clean (110) facet of GaAs, etch step *GaCl2 + HCl(g) → *GaCl2-Cl + H (on 1 As), where Cl is shared with Ga (HCl splitting its H-Cl bond; once the site has reacted with 2 HCl), 1.35 nm² cell by transition-state theory on HSE06-D3(BJ)//r2SCAN+rVV10 (remark: not checked against measurements; the molecule first splits at other atoms) => log10 reaction rate (s⁻¹ per free site, from gas, 1 Torr, 25 °C) 4.6, log10 reaction rate (s⁻¹ per free site, from gas, 1 Torr, 250 °C) 3.7, log10 reaction rate (s⁻¹ per free site, from gas, 1 Torr, 600 °C) 3.3, decimal logarithm of the rate constant for barrier crossing from an intermediate, k in s⁻¹, 25 °C -5.9, decimal logarithm of the rate constant for barrier crossing from an intermediate, k in s⁻¹, 250 °C 2.2, decimal logarithm of the rate constant for barrier crossing from an intermediate, k in s⁻¹, 600 °C 6.5
α-cristobalite SiO2(101) with a surface chlorine density of 4.9 nm⁻², etch step (*O)2SiCl2 + Cl2(g) → (*O)SiCl3 + *OCl (Cl2 breaking the Si-O back bond; once the site has reacted with 1 HCl), 1.63 nm² cell by transition-state theory on rev-vdW-DF2//r2SCAN+rVV10 (remark: r2SCAN+rVV10 missed its lab check on barriers; a lower path may exist) => log10 reaction rate (s⁻¹ per free site, from gas, 1 Torr, 25 °C) -35.0, log10 reaction rate (s⁻¹ per free site, from gas, 1 Torr, 250 °C) -19.2, log10 reaction rate (s⁻¹ per free site, from gas, 1 Torr, 600 °C) -10.6, common logarithm of the rate coefficient in s⁻¹ for crossing the barrier from the adsorbed state at 25 °C -29.3, common logarithm of the rate coefficient in s⁻¹ for crossing the barrier from the adsorbed state at 250 °C -11.9, common logarithm of the rate coefficient in s⁻¹ for crossing the barrier from the adsorbed state at 600 °C -2.6
Ge(110) covered by 1 ML H (one per top Ge atom), etch step Br2(g) → Br (held as an anion, near the surface but with no covalent bond to it) + Br (on the site's own Ge and its neighbour Ge), with the surface's Ge-Ge (the named bond) parted (the first reaction of Br2 near the Ge-Ge chain bond of (*Ge)(*GeH)2GeBr), 1.36 nm² cell by transition-state theory on HSE06-D3(BJ)//r2SCAN+rVV10 with a ωB97M-V cluster correction (remark: r2SCAN+rVV10 missed its lab check on barriers; a lower path may exist; another bond may react more easily) => log10 of the rate per empty site in s⁻¹ for gas-phase reactant at 1 Torr crossing the barrier at 25 °C -16.5, log10 of the rate per empty site in s⁻¹ for gas-phase reactant at 1 Torr crossing the barrier at 250 °C -8.5, log10 of the rate per empty site in s⁻¹ for gas-phase reactant at 1 Torr crossing the barrier at 600 °C -4.2, log10 of the unimolecular rate constant in s⁻¹ at 25 °C, adsorbed state to transition state -10.2, log10 of the unimolecular rate constant in s⁻¹ at 250 °C, adsorbed state to transition state -0.5, log10 of the unimolecular rate constant in s⁻¹ at 600 °C, adsorbed state to transition state 4.7
Si(110), with one H on each top Si atom, etch step (*Si)(*SiH)2SiI + I(g) → (*SiH)2SiI2 + *Si• (I• breaking the Si-Si back bond), 1.25 nm² cell by transition-state theory on rev-vdW-DF2//r2SCAN+rVV10 (remark: r2SCAN+rVV10 missed its lab check on barriers; semilocal DFT tends to lower or remove radicals' barriers; without the halogen atom's spin-orbit coupling) => log10 of the rate per empty site in s⁻¹ for gas-phase reactant at 1 Torr crossing the barrier at 250 °C 3.8, log10 of the rate per empty site in s⁻¹ for gas-phase reactant at 1 Torr crossing the barrier at 600 °C 4.1
fluorinated rutile TiO2(110), with 5.2 terminal F and 5.2 bridging F per nm², etch step *TiF + HCl(g) → *TiF-Cl + H (on 1 O) (HCl splitting its H-Cl bond), 1.15 nm² cell by transition-state theory on HSE06-D3(BJ)//r2SCAN+rVV10 (remark: not checked against measurements; sensitive to the slab's thickness; the surface is metastable, as it has a lower form) => log10 of the rate per empty site in s⁻¹ for gas-phase reactant at 1 Torr crossing the barrier at 25 °C -22.9, log10 of the rate per empty site in s⁻¹ for gas-phase reactant at 1 Torr crossing the barrier at 250 °C -12.1, log10 of the rate per empty site in s⁻¹ for gas-phase reactant at 1 Torr crossing the barrier at 600 °C -6.3, log10 of the unimolecular rate constant in s⁻¹ at 25 °C, adsorbed state to transition state -17.7, log10 of the unimolecular rate constant in s⁻¹ at 250 °C, adsorbed state to transition state -5.4
pristine (10-10) facet of hexagonal wurtzite ZnO, etch step CH2F2(g) → CH2F (on 1 O and 1 Zn) + F (on 1 Zn), with the surface's Zn-O formed, and Zn-O parted (CH2F2 breaking its C-F bond), 1.34 nm² cell by transition-state theory on HSE06-D3(BJ)//r2SCAN+rVV10 (remark: not checked against measurements) => log10 reaction rate (s⁻¹ per free site, from gas, 1 Torr, 25 °C) -17.3, log10 reaction rate (s⁻¹ per free site, from gas, 1 Torr, 250 °C) -9.1, log10 reaction rate (s⁻¹ per free site, from gas, 1 Torr, 600 °C) -4.4, common logarithm of the rate coefficient in s⁻¹ for crossing the barrier from the adsorbed state at 25 °C -14.7, common logarithm of the rate coefficient in s⁻¹ for crossing the barrier from the adsorbed state at 250 °C -2.9, common logarithm of the rate coefficient in s⁻¹ for crossing the barrier from the adsorbed state at 600 °C 3.4
otherwise H-covered 4H-SiC(0001), reaction H(g) + SiH2Cl* → SiH2* + HCl(g) (abstraction by a radical) at a surface Si atom, a neighbouring Si bears H, 0.98 nm² cell by transition-state theory on ωB97M-V//r2SCAN+rVV10 (remark: r2SCAN+rVV10 missed its lab check on barriers) => base-10 logarithm of the per-site rate (s⁻¹, per free site) of barrier crossing from the gas at 1 Torr and 1100 °C 3.2, base-10 logarithm of the per-site rate (s⁻¹, per free site) of barrier crossing from the gas at 1 Torr and 1350 °C 3.6, base-10 logarithm of the per-site rate (s⁻¹, per free site) of barrier crossing from the gas at 1 Torr and 1600 °C 3.9
LaF3(0001), ligand transfer F* + Al(CH3)3 → CH3* + AlF(CH3)2, which hands CH3 to a top La atom (originally bonded to 9 F; already with 1 CH3 in place of as many F), 1.33 nm² cell by transition-state theory on ωB97M-V//r2SCAN+rVV10 (remark: r2SCAN+rVV10 missed its lab check on barriers; a higher saddle may lie on the way; a lower path may exist; the products lie above the transition state) => log10 of the rate per empty site in s⁻¹ for gas-phase reactant at 1 Torr crossing the barrier at 250 °C -3.5, log10 of the rate per empty site in s⁻¹ for gas-phase reactant at 1 Torr crossing the barrier at 350 °C -3.1, log10 of the unimolecular rate constant in s⁻¹ at 150 °C, adsorbed state to transition state -7.1, log10 of the unimolecular rate constant in s⁻¹ at 250 °C, adsorbed state to transition state -3.3, log10 of the unimolecular rate constant in s⁻¹ at 350 °C, adsorbed state to transition state -0.7
otherwise H-covered InN(0001), reaction H2O(g) + C2H5* → OH* + C2H6(g) (exchange with a surface group; the molecule's H atom bonds to the surface group's C atom, and the rest of the molecule stays on the surface) at a surface In atom, H on three top atoms in four, a neighbouring In bears H, 1.30 nm² cell by transition-state theory on rev-vdW-DF2//r2SCAN+rVV10 (remark: not checked against measurements) => base-10 logarithm of the per-site rate (s⁻¹, per free site) of barrier crossing from the gas at 1 Torr and 400 °C 3.5, base-10 logarithm of the per-site rate (s⁻¹, per free site) of barrier crossing from the gas at 1 Torr and 550 °C 3.3, base-10 logarithm of the per-site rate (s⁻¹, per free site) of barrier crossing from the gas at 1 Torr and 700 °C 3.3, log10 of the rate coefficient in s⁻¹ for crossing the barrier out of the adsorbed state at 400 °C 7.2, log10 of the rate coefficient in s⁻¹ for crossing the barrier out of the adsorbed state at 550 °C 8.1, log10 of the rate coefficient in s⁻¹ for crossing the barrier out of the adsorbed state at 700 °C 8.8
β-Si3N4(0001) with 6.0 NH2 and 6.0 NH per nm², reaction N-SiH(NMe2)2* + NH2 → N-SiH(NH2)(NMe2)* + NMe2 (ligand's substitution by a radical; following N-H* + SiH(NMe2)3 → N-SiH(NMe2)2* + HNMe2; the grafted Si is bonded to one NH of the surface), 1.50 nm² cell by transition-state theory on HSE06-D3(BJ)//r2SCAN+rVV10 (remark: not checked against measurements; a barrierless path may exist) => base-10 logarithm of the per-site rate (s⁻¹, per free site) of barrier crossing from the gas at 1 Torr and 100 °C 0.0, base-10 logarithm of the per-site rate (s⁻¹, per free site) of barrier crossing from the gas at 1 Torr and 200 °C 0.4, base-10 logarithm of the per-site rate (s⁻¹, per free site) of barrier crossing from the gas at 1 Torr and 300 °C 0.7, base-10 logarithm of the per-site rate (s⁻¹, per free site) of barrier crossing from the gas at 1 Torr and 400 °C 0.9
hydroxylated monoclinic ZrO2(-111), with 2.3 terminal OH, 2.3 bridging OH and 2.3 H2O per nm², reaction O-H* + InMe3 → O-InMe2* + CH4 (first ligand exchange), 1.33 nm² cell by transition-state theory on r2SCAN+rVV10 (remark: this method missed its lab check on barriers) => base-10 logarithm of the per-site rate (s⁻¹, per free site) of barrier crossing from the gas at 1 Torr and 300 °C 4.4, base-10 logarithm of the per-site rate (s⁻¹, per free site) of barrier crossing from the gas at 1 Torr and 400 °C 3.7
2×2-reconstructed AlN(0001) surface with N adatoms and H coverage, reaction H(g) + H* → H2(g) (abstraction by a radical) at a surface N adatom, 1.00 nm² cell by transition-state theory on RPBE//r2SCAN+rVV10 (remark: r2SCAN+rVV10 missed its lab check on barriers) => base-10 logarithm of the per-site rate (s⁻¹, per free site) of barrier crossing from the gas at 1 Torr and 1100 °C 4.2, base-10 logarithm of the per-site rate (s⁻¹, per free site) of barrier crossing from the gas at 1 Torr and 1350 °C 4.5, base-10 logarithm of the per-site rate (s⁻¹, per free site) of barrier crossing from the gas at 1 Torr and 1600 °C 4.7
bare tetragonal SrTiO3(001), SrO-ended, etch step CF3I(g) → CF3 (on 1 O and 2 Sr) + I (on 2 Sr), with the surface's Ti-O, Sr-O and Sr-O parted (CF3I breaking its C-I bond), 1.21 nm² cell by transition-state theory on r2SCAN+rVV10 (remark: not checked against measurements) => log10 of the rate per empty site in s⁻¹ for gas-phase reactant at 1 Torr crossing the barrier at 250 °C -5.9, log10 of the rate per empty site in s⁻¹ for gas-phase reactant at 1 Torr crossing the barrier at 600 °C -2.6, log10 of the unimolecular rate constant in s⁻¹ at 25 °C, adsorbed state to transition state -15.5, log10 of the unimolecular rate constant in s⁻¹ at 250 °C, adsorbed state to transition state -3.3, log10 of the unimolecular rate constant in s⁻¹ at 600 °C, adsorbed state to transition state 3.2
otherwise clean InP(111)A (2×2), reaction H2(g) + CH3* → H* + CH4(g) (exchange with a surface group; the molecule's H atom bonds to the surface group's C atom, and the rest of the molecule stays on the surface) at a surface In atom, a neighbouring P bears H, 1.80 nm² cell by transition-state theory on RPBE//r2SCAN+rVV10 (remark: not checked against measurements) => base-10 logarithm of the per-site rate (s⁻¹, per free site) of barrier crossing from the gas at 1 Torr and 400 °C -7.5, base-10 logarithm of the per-site rate (s⁻¹, per free site) of barrier crossing from the gas at 1 Torr and 550 °C -5.6, base-10 logarithm of the per-site rate (s⁻¹, per free site) of barrier crossing from the gas at 1 Torr and 700 °C -4.2
adsorbate-free m-HfO2(001), etch step *HfCl + HCl(g) → *HfCl-Cl + H (on 1 O), where Cl is shared with Hf (HCl splitting its H-Cl bond; once the site has reacted with 1 HCl), 1.06 nm² cell by transition-state theory on rev-vdW-DF2//r2SCAN+rVV10 (remark: not checked against measurements; the surface is metastable, as it has a lower form) => log10 of the rate per empty site in s⁻¹ for gas-phase reactant at 1 Torr crossing the barrier at 25 °C 4.4, log10 of the rate per empty site in s⁻¹ for gas-phase reactant at 1 Torr crossing the barrier at 250 °C 3.5, log10 of the rate per empty site in s⁻¹ for gas-phase reactant at 1 Torr crossing the barrier at 600 °C 3.1, log10 of the unimolecular rate constant in s⁻¹ at 25 °C, adsorbed state to transition state 11.0, log10 of the unimolecular rate constant in s⁻¹ at 250 °C, adsorbed state to transition state 11.3
hydroxylated bixbyite In2O3(111) surface with a bridging OH density of 3.4 nm⁻², reaction O-ZnMe* + H2O → O-Zn(OH)* + CH4 (co-reactant's ligand exchange; following O-H* + ZnMe2 → O-ZnMe* + CH4; the grafted Zn is bonded to one O and one OH of the surface), 1.78 nm² cell by transition-state theory on RPBE//r2SCAN+rVV10 (remark: r2SCAN+rVV10 missed its lab check on barriers) => base-10 logarithm of the per-site rate (s⁻¹, per free site) of barrier crossing from the gas at 1 Torr and 200 °C -10.8, base-10 logarithm of the per-site rate (s⁻¹, per free site) of barrier crossing from the gas at 1 Torr and 300 °C -8.6, base-10 logarithm of the per-site rate (s⁻¹, per free site) of barrier crossing from the gas at 1 Torr and 400 °C -7.1, log10 of the rate coefficient in s⁻¹ for crossing the barrier out of the adsorbed state at 100 °C -8.1, log10 of the rate coefficient in s⁻¹ for crossing the barrier out of the adsorbed state at 200 °C -3.8, log10 of the rate coefficient in s⁻¹ for crossing the barrier out of the adsorbed state at 300 °C -0.9
clean InAs(111)B-2×2, reaction PH3(g) → PH2* + H* (dissociative adsorption) at two atoms of one trimer (bare As and bare As), 1.92 nm² cell by transition-state theory on r2SCAN+rVV10 (remark: this method missed its lab check on barriers) => base-10 logarithm of the per-site rate (s⁻¹, per free site) of barrier crossing from the gas at 1 Torr and 400 °C -10.8, base-10 logarithm of the per-site rate (s⁻¹, per free site) of barrier crossing from the gas at 1 Torr and 550 °C -8.1, base-10 logarithm of the per-site rate (s⁻¹, per free site) of barrier crossing from the gas at 1 Torr and 700 °C -6.2, log10 of the rate coefficient in s⁻¹ for crossing the barrier out of the adsorbed state at 400 °C -3.8, log10 of the rate coefficient in s⁻¹ for crossing the barrier out of the adsorbed state at 550 °C -0.9, log10 of the rate coefficient in s⁻¹ for crossing the barrier out of the adsorbed state at 700 °C 1.2
bare rutile SnO2(110) slab, etch step PF3(g) → F (on 1 Sn) + PF2 (on 1 O and 1 Sn) (PF3 breaking its P-F bond), 1.29 nm² cell by transition-state theory on rev-vdW-DF2//r2SCAN+rVV10 (remark: not checked against measurements; sensitive to the slab's thickness) => log10 reaction rate (s⁻¹ per free site, from gas, 1 Torr, 250 °C) 3.7, log10 reaction rate (s⁻¹ per free site, from gas, 1 Torr, 600 °C) 2.8, common logarithm of the rate coefficient in s⁻¹ for crossing the barrier from the adsorbed state at 25 °C 7.1, common logarithm of the rate coefficient in s⁻¹ for crossing the barrier from the adsorbed state at 250 °C 9.3, common logarithm of the rate coefficient in s⁻¹ for crossing the barrier from the adsorbed state at 600 °C 10.5
otherwise clean GaN(10-10), reaction NH3(g) + C2H5* → NH2* + C2H6(g) (exchange with a surface group; the molecule's H atom bonds to the surface group's C atom, and the rest of the molecule stays on the surface) at a surface Ga atom, a neighbouring N bears H, 1.32 nm² cell by transition-state theory on RPBE//r2SCAN+rVV10 (remark: not checked against measurements) => base-10 logarithm of the per-site rate (s⁻¹, per free site) of barrier crossing from the gas at 1 Torr and 700 °C -0.4, base-10 logarithm of the per-site rate (s⁻¹, per free site) of barrier crossing from the gas at 1 Torr and 900 °C 0.1, base-10 logarithm of the per-site rate (s⁻¹, per free site) of barrier crossing from the gas at 1 Torr and 1100 °C 0.5, log10 of the rate coefficient in s⁻¹ for crossing the barrier out of the adsorbed state at 700 °C 6.1, log10 of the rate coefficient in s⁻¹ for crossing the barrier out of the adsorbed state at 900 °C 7.4, log10 of the rate coefficient in s⁻¹ for crossing the barrier out of the adsorbed state at 1100 °C 8.3